Simulation summary

Calculations on ReCaBa₂O₆ (Fm3̄m) (species: InP) with r2SCAN yield an energy given off on taking up solid InP of 2.90 eV per formula unit and a mass that the first step takes up as InP of 30.5 %.